Simulation summary

Formula & Symmetry & System & Theory & Remark & Result \\
\hline
Mn3Co2PtNi2 & Fmm2, no. 42 & +2.4% equibiaxial strain in (001), other strain components zero & HSEsol & - & calculated band gap 0.00 eV \\
SnW2Se8 & P-3m1, no. 164 & - & r2SCAN+D3(BJ) & - & atomic volume 29.4 Å3/atom \\
ErNiAs & F-43m, no. 216 & - & r²SCAN & without LO-TO splitting & highest-frequency Γ mode without LO–TO splitting 187 cm-1 \\
KHBr2 & I4/mcm & - & r²SCAN & - & harmonic mean of the directional hole effective masses 1.068 m₀ \\
C10H24Cu2N4O8 & P-1 & at 2 GPa & r2SCAN+D3(BJ) & not the ground state; without LO-TO splitting & highest-frequency Γ mode without LO–TO splitting 3199 cm-1 \\
Ti2ZrRuN4 & P-6m2, no. 187 & pressure: 6 GPa & PBEsol & - & density of states within about 0.2 eV of the Fermi energy 0.637 states/eV per atom \\
C3Cl3N3 & C2/c, no. 15 & pressure: 2 GPa & HSE06+D3 & - & d_max from N to its first coordination shell 1.325 Å; volume strain ε_V -13.75 % \\
TmBi2O4Cl & P4/mmm & - & PBEsol & - & magnetic moment 0.25 μB/atom \\